Simulation summary

crystal; case; method; remark; result
InGaZnO4 with an amorphous structure; "In atom (neighbours O at 2.06, 2.10, 2.18, 2.21 and 2.24 Å; nearest metal Ga at 3.13 Å; 5.1 Å from the defect) at an O vacancy holding two H (charge +1; as one H on metal and a hydroxyl; the missing O was bonded to 1 In and 2 Ga; nearest metals Ga at 2.0 Å, Ga at 2.2 Å, In at 2.3 Å, Zn at 2.9 Å and Zn at 3.0 Å)"; HSE06 on r2SCAN geometries; "not checked against measurements; a learned potential made the glass; it may ionize in a larger cell; this method's Ga and In couplings were 30 to 70% too small in two measured radicals; the isotropic part lacks core polarization; this form is never the stable one in HSE06"; "isotropic ¹¹⁵In hyperfine coupling 279 MHz; principal ¹¹⁵In hyperfine value (smallest in size) 275 MHz; principal ¹¹⁵In hyperfine value (middle in size) 275 MHz; principal ¹¹⁵In hyperfine value (largest in size) 286 MHz"
In(acac)3 adsorbed on α-cristobalite SiO2(101) with 4.9 single silanols per nm²; not dissociated, surface concentration 0.61E14 cm-2; ωB97M-V//r2SCAN+rVV10; the same calculation in r2SCAN+rVV10 missed its lab check; adsorption energy (negative if bound) -1.52 eV